DFT results

When the (110) face of KBaSb [F-43m] (17.3 Å thick layer) is calculated with HSE06, the γ_surf is 0.35 J/m². When a neutral S-on-Se antisite (SSe) in ZrSSe [P2/m] (relative to the pure elements, supercell of 24 atoms) is calculated with MS-PBEl (remark: doubtful: it includes the strain energy of another functional's geometry), the defect formation enthalpy ΔHf is -0.36 eV. When Ag4CuIn [P3m1] is calculated with HSE12s, the DOS within ~0.4 eV of EF is 0.232 states/eV per atom. When the (110) face of YSc4 [I4/m] (20.7 Å thick layer) is calculated with HSE06, the DOS within ~0.2 eV of EF is 1.357 states/eV per atom.